[transition-state theory on r2SCAN+rVV10] bare W(110), reaction MoOF4 → MoF4* + O* at a full inhibitor layer of bis(dimethylamino)dimethylsilane (bound by SiMe2(NMe2)2 → SiC4H12N* + C2H6N*; 1.3 per nm²), 1.48 nm² cell, gas at 10 Pa (remark: not checked against measurements; from a constrained structure, not a true saddle; the top may be a constrained point on the way into the layer; with estimated vibrations): log10 of the net rate per site in s⁻¹, ignoring competing reactions (250 °C) = 4.2, log10 of the net rate per site in s⁻¹, ignoring competing reactions (400 °C) = 4.2, log10 of the net rate per site in s⁻¹, ignoring competing reactions (550 °C) = 4.1
[transition-state theory on optB88-vdW//r2SCAN+rVV10] amorphous Al2O3 surface with an OH density of 7.2 nm⁻², reaction C3H7O* + H* → iPrOH at a full inhibitor layer of isopropanol (bound by iPrOH + OH* → C3H7O* + H2O; 3.6 per nm²), 1.11 nm² cell (remark: r2SCAN+rVV10 missed its lab check on layers' densities and losses; one patch of a glass that a learned potential made; the slab has a lower form): log10 of the net rate per site in s⁻¹, ignoring competing reactions (150 °C) = -0.5, log10 of the net rate per site in s⁻¹, ignoring competing reactions (250 °C) = 3.0, log10 of the net rate per site in s⁻¹, ignoring competing reactions (350 °C) = 5.3, log10 of the net rate per site in s⁻¹, ignoring competing reactions (450 °C) = 6.8
[transition-state theory on HSE06-D3(BJ)//r2SCAN+rVV10] amorphous SiO2 surface with an OH density of 4.1 nm⁻², reaction [C2H3O2]* + RuCp2 → C5H5* + [C2H3O2]Ru(C5H5) (RuCp2 = bis(cyclopentadienyl)ruthenium) at a full inhibitor layer of acetic acid (bound by AcOH + OH* → C2H3O2* + H2O; 3.4 per nm²), 1.45 nm² cell, gas at 10 Pa (remark: not checked against measurements; from a constrained structure, not a true saddle; one patch of a glass that a learned potential made; the separated products may be too high; the slab has a lower form; with estimated vibrations): log10 of the net rate per site in s⁻¹, ignoring competing reactions (150 °C) = -42.8, log10 of the net rate per site in s⁻¹, ignoring competing reactions (250 °C) = -34.8, log10 of the net rate per site in s⁻¹, ignoring competing reactions (350 °C) = -29.3
[transition-state theory on r2SCAN+rVV10] bare TiN(100), reaction MoO2Cl2 → MoO2Cl* + Cl* at a full inhibitor layer of 3-hexyne (bound by hexyne → C6H9* + ½ H2; 2.8 per nm²), less one molecule per cell,, 1.78 nm² cell, gas at 10 Pa (remark: not checked against measurements; its electronic state is in doubt; the product can fall back, so it assumes a further step that takes 1 s; with estimated vibrations): log10 of the net rate per site in s⁻¹, ignoring competing reactions (250 °C) = -5.9, log10 of the net rate per site in s⁻¹, ignoring competing reactions (400 °C) = -4.4, log10 of the net rate per site in s⁻¹, ignoring competing reactions (550 °C) = -3.4
[transition-state theory on r2SCAN+rVV10] amorphous Si3N4 film surface with NH2 and NH site densities of 4.3 and 4.3 nm⁻², respectively, reaction [C2H3O2]* + MoOF4 → F* + [C2H3O2]MoOF3 at a full inhibitor layer of acetic acid (bound by AcOH + NH2* → C2H3O2* + NH3; 4.3 per nm²), less one molecule per cell,, 1.16 nm² cell, gas at 10 Pa (remark: not checked against measurements; from a constrained structure, not a true saddle; its edge-sharing tetrahedra may be unusually reactive; one patch of a glass that a learned potential made; the slab has a lower form; with estimated vibrations): log10 of the net rate per site in s⁻¹, ignoring competing reactions (250 °C) = -5.3, log10 of the net rate per site in s⁻¹, ignoring competing reactions (400 °C) = -4.0, log10 of the net rate per site in s⁻¹, ignoring competing reactions (550 °C) = -3.2
[transition-state theory on optB88-vdW//r2SCAN+rVV10] Cu2O(100) slab with 5.6 bridge-bonded OH per nm² (native Cu oxide model), reaction Ru(EtCp)2 → C14H17Ru* + H* (by C-H scission, and then H2O leaves to the gas; Ru(EtCp)2 = bis(ethylcyclopentadienyl)ruthenium) at a full inhibitor layer of aniline (bound by aniline + OH* → C6H6N* + H2O; 4.2 per nm²), less one molecule per cell,, 1.43 nm² cell, gas at 10 Pa (remark: not checked against measurements; an unconfirmed saddle; with estimated vibrations): log10 of the net rate per site in s⁻¹, ignoring competing reactions (150 °C) = -11.9, log10 of the net rate per site in s⁻¹, ignoring competing reactions (250 °C) = -9.1, log10 of the net rate per site in s⁻¹, ignoring competing reactions (350 °C) = -7.2
[transition-state theory on optB88-vdW//r2SCAN+rVV10] bare (0001) face of ruthenium, reaction Ru(EtCp)(dmpd) → C14H19Ru* + H* (by C-H scission; Ru(EtCp)(dmpd) = (2,4-dimethylpentadienyl)(ethylcyclopentadienyl)ruthenium) at a full inhibitor layer of butylphosphonic acid (bound by BuPO3H2 → PC4H10O3* + ½ H2; 5.7 per nm²), 1.57 nm² cell, gas at 10 Pa (remark: not checked against measurements; a surface atom is drawn up, over an unknown barrier; from a constrained structure, not a true saddle; the final products' energy is unknown; the reference layer relaxed to a lower form; with estimated vibrations): log10 of the net rate per site in s⁻¹, ignoring competing reactions (150 °C) = -80.4, log10 of the net rate per site in s⁻¹, ignoring competing reactions (250 °C) = -65.3, log10 of the net rate per site in s⁻¹, ignoring competing reactions (350 °C) = -54.9
[transition-state theory on r2SCAN+rVV10] bare Cu(111), reaction [C4H9S]* + MoCl5 → Cl* + [C4H9S]MoCl4 at a full inhibitor layer of butanethiol (bound by BuSH → C4H9S* + ½ H2; 6.1 per nm²), less one molecule per cell,, 1.48 nm² cell, gas at 10 Pa (remark: not checked against measurements; each molecule is taken to wait as the bound ion; from a constrained structure, not a true saddle; the adsorbed precursor is ionized, so this holds only at about one per cell; the top may be a constrained point on the way into the layer; with estimated vibrations): log10 of the net rate per site in s⁻¹, ignoring competing reactions (250 °C) = 3.3, log10 of the net rate per site in s⁻¹, ignoring competing reactions (400 °C) = 4.1, log10 of the net rate per site in s⁻¹, ignoring competing reactions (550 °C) = 4.0
[transition-state theory on HSE06-D3(BJ)//r2SCAN+rVV10] amorphous HfO2 surface with an OH density of 6.7 nm⁻², reaction Hf(NMe2)4 → HfC8H24N4(H)* (in which the surface's O-H bond parts, with what it took from the surface in brackets; Hf(NMe2)4 = tetrakis(dimethylamido)hafnium) at a full inhibitor layer of (dimethylamino)trimethylsilane (bound by SiMe3(NMe2) + H* → SiC3H9* + C2H7N; 2.5 per nm²), less one molecule per cell,, 1.19 nm² cell, gas at 10 Pa (remark: not checked against measurements; from a constrained structure, not a true saddle; one patch of a glass that a learned potential made; the product can fall back, so it assumes a further step that takes 1 s; with estimated vibrations): log10 of the net rate per site in s⁻¹, ignoring competing reactions (150 °C) = -4.6, log10 of the net rate per site in s⁻¹, ignoring competing reactions (250 °C) = -7.7, log10 of the net rate per site in s⁻¹, ignoring competing reactions (350 °C) = -9.8
[transition-state theory on HSE06-D3(BJ)//r2SCAN+rVV10] hydroxylated m-ZrO2(-111) surface (4.5 bridging OH/nm²), reaction [C2H5O]* + Ru(EtCp)2 → EtCp* + [C2H5O]Ru(EtCp) (Ru(EtCp)2 = bis(ethylcyclopentadienyl)ruthenium) at a full inhibitor layer of ethanol (bound by EtOH + OH* → C2H5O* + H2O; 4.5 per nm²), less one molecule per cell,, 1.33 nm² cell, gas at 10 Pa (remark: not checked against measurements; a higher saddle may lie on the way; from a constrained structure, not a true saddle; the constraint may raise the top; the separated products may be too high; with estimated vibrations): log10 of the net rate per site in s⁻¹, ignoring competing reactions (150 °C) = -39.2, log10 of the net rate per site in s⁻¹, ignoring competing reactions (250 °C) = -32.1, log10 of the net rate per site in s⁻¹, ignoring competing reactions (350 °C) = -27.2
[transition-state theory on rev-vdW-DF2//r2SCAN+rVV10] OH-covered wurtzite CoO(0001) (5.7 bridging OH/nm²) as a model for the native oxide on Co, reaction AcOH → OAc* + H* (by O-H scission; AcOH = acetic acid), 1.40 nm² cell, gas at 10 Pa (remark: this method missed its lab check on sticking probabilities; no saddle was found; the product can fall back, so it assumes a further step that takes 1 s; this method nearly closes the oxide's gap): log10 of the net rate per site in s⁻¹, ignoring competing reactions (150 °C) = 4.4, log10 of the net rate per site in s⁻¹, ignoring competing reactions (250 °C) = 1.5, log10 of the net rate per site in s⁻¹, ignoring competing reactions (350 °C) = -0.9, log10 of the net rate per site in s⁻¹, ignoring competing reactions (450 °C) = -2.5
[transition-state theory on optB88-vdW//r2SCAN+rVV10] amorphous TiO2 surface with an OH density of 4.1 nm⁻², reaction O-[C6H11]* + HfCl4 → O-HfCl3* + [C6H11]Cl at a full inhibitor layer of 3-hexyne (bound by hexyne + H* → C6H11*; 2.7 per nm²), less one molecule per cell,, 1.46 nm² cell, gas at 10 Pa (remark: not checked against measurements; from a constrained structure, not a true saddle; one patch of a glass that a learned potential made; the separated products may be too high; with estimated vibrations): log10 of the net rate per site in s⁻¹, ignoring competing reactions (150 °C) = -10.8, log10 of the net rate per site in s⁻¹, ignoring competing reactions (250 °C) = -6.2, log10 of the net rate per site in s⁻¹, ignoring competing reactions (350 °C) = -3.1
[transition-state theory on ωB97M-V//r2SCAN+rVV10] amorphous Ta2O5 surface with an OH density of 4.7 nm⁻², reaction [C4H12NSi]* + Ru(tmm)(CO)3 → [C4H12NSi]Ru(tmm)(CO)2* + CO (Ru(tmm)(CO)3 = tricarbonyl(trimethylenemethane)ruthenium) at a full inhibitor layer of bis(dimethylamino)dimethylsilane (bound by SiMe2(NMe2)2 + H* → SiC4H12N* + C2H7N; 3.1 per nm²), less one molecule per cell,, 1.27 nm² cell, gas at 10 Pa (remark: not checked against measurements; an unconfirmed saddle; one patch of a glass that a learned potential made; the slab has a lower form; with estimated vibrations): log10 of the net rate per site in s⁻¹, ignoring competing reactions (150 °C) = -16.9, log10 of the net rate per site in s⁻¹, ignoring competing reactions (250 °C) = -13.8, log10 of the net rate per site in s⁻¹, ignoring competing reactions (350 °C) = -11.7
[transition-state theory on ωB97M-V//r2SCAN+rVV10] Si(100)-(2×1), with one H on each dimer atom, reaction Si-H* + HfCp2Cl2 → Si-Cl* + HfH(C5H5)2Cl (HfCp2Cl2 = dichlorobis(cyclopentadienyl)hafnium), 1.18 nm² cell, gas at 10 Pa (remark: r2SCAN+rVV10 missed its lab check on sticking probabilities): log10 of the net rate per site in s⁻¹, ignoring competing reactions (150 °C) = -10.4, log10 of the net rate per site in s⁻¹, ignoring competing reactions (250 °C) = -8.7, log10 of the net rate per site in s⁻¹, ignoring competing reactions (350 °C) = -7.5, log10 of the net rate per site in s⁻¹, ignoring competing reactions (450 °C) = -6.7
[transition-state theory on optB88-vdW//r2SCAN+rVV10] bare (110) face of molybdenum, reaction MoO2Cl2 → MoOCl2* + O* at a full inhibitor layer of hexanethiol (bound by HexSH → C6H13* + S* + ½ H2; 2.6 per nm²), 1.54 nm² cell, gas at 10 Pa (remark: not checked against measurements; from a constrained structure, not a true saddle; other bonds change too; the inhibitors move aside, over an unknown barrier; the product can fall back, so it assumes a further step that takes 1 s; with estimated vibrations): log10 of the net rate per site in s⁻¹, ignoring competing reactions (250 °C) = 1.1, log10 of the net rate per site in s⁻¹, ignoring competing reactions (400 °C) = 0.9, log10 of the net rate per site in s⁻¹, ignoring competing reactions (550 °C) = -0.1
[transition-state theory on ωB97M-V//r2SCAN+rVV10] AlN(0001) with 75% of the surface Al atoms bearing NH2 and 25% bearing NH3, reaction NH2* + butanal → N=C4H8* + H2O, 1.00 nm² cell, gas at 10 Pa (remark: r2SCAN+rVV10 missed its lab check on sticking probabilities; a higher saddle may lie on the way; a lower path may exist; a lower, reacted state exists; other bonds change too; the polar slab has an unscreened field; with estimated vibrations): log10 of the net rate per site in s⁻¹, ignoring competing reactions (150 °C) = -22.0, log10 of the net rate per site in s⁻¹, ignoring competing reactions (250 °C) = -18.1, log10 of the net rate per site in s⁻¹, ignoring competing reactions (350 °C) = -15.4, log10 of the net rate per site in s⁻¹, ignoring competing reactions (450 °C) = -13.5